HSE06 (partly with r2SCAN force constants) + T-matrix and Boltzmann transport gives oxygen-site carbon (CO) in wurtzite ZnO in P63mc (off-site C (C_i-vacancy-like), q = +3, spin moment 1 μB per defect, n_def = 1×10²⁰ cm⁻³, carrier scattering not included) (remark: the same calculation in r2SCAN missed its lab check on dopants that give free carriers; leaves out scattering by the defect's spin or reorientation; rough, as an atom is too loosely held to be harmonic) a ⟨τph-def⁻¹⟩ at 1.5 THz (mass difference only) of 0.0025 ns⁻¹, a ⟨τph-def⁻¹⟩ at 2 THz (mass difference only) of 0.0075 ns⁻¹, a ⟨τph-def⁻¹⟩ at 3 THz (mass difference only) of 0.056 ns⁻¹ and a ⟨τph-def⁻¹⟩ at 4 THz (mass difference only) of 0.062 ns⁻¹.